Calculated properties

Crystal  System  Method  Remark  Lower bound on the orders of magnitude by which uptake is faster on Pt(111) than on SiO2 at 250 °C  Lower bound on the orders of magnitude by which uptake is faster on Pt(111) than on SiO2 at 350 °C  Orders of magnitude by which uptake on Pt(111) is faster than on SiO2 at 250 °C, upper limit  Orders of magnitude by which uptake on Pt(111) is faster than on SiO2 at 350 °C, upper limit
bare Pt(111) versus amorphous SiO2 with 4.1 OH per nm²  initial uptake of tricarbonyl(trimethylenemethane)ruthenium after the inhibitor butanethiol (100 Pa; a full layer wherever it stays), precursor at 10 Pa  transition-state theory on optB88-vdW//r2SCAN+rVV10 (no better than guessing on published processes)  r2SCAN+rVV10 missed its lab check on sticking probabilities; first steps on ideal surfaces, not a film's selectivity; one patch of a glass that a learned potential made; the limits are for a further step that takes 1 s or no time; the reference surface relaxed to a lower form; the slab has a lower form; this approach missed its lab check on selectivity; uptake on Pt(111) may be too low  -29.8  -25.1  -27.6  -21.1